DFT results

According to DFT-PBEsol, the (100) surface of V5Pd (space group C2/m) (13.3 Å film) has a density of states within about 0.2 eV of the Fermi level of 1.058 states/eV per atom.